W at the coincidence interface of Ir(111) with N-terminated TiN(111), one solute atom per 1.02 nm², matched at 16:13 surface cells, rotated by 13.9°, TiN strained by 0.8% and 0.8% | r²SCAN (remark: not checked against measurements; an idealized interface, with no sites tried inside the TiN) | free-surface segregation energy from a substitutional site in bulk Ir (negative if bound) (solute on the Ir fracture surface): -0.70 eV
W at the coherent Ir(111)/Ru(0001) interface, one solute atom per 0.77 nm², matched at 1:1 surface cells, rotated by 0°, Ru strained by 0.5% and 0.5% | r²SCAN (remark: not checked against measurements; an idealized interface, with no sites tried inside the Ru; the conductor would break within itself first) | free-surface segregation energy from a substitutional site in bulk Ir (negative if bound) (solute on the Ru fracture surface): 2.89 eV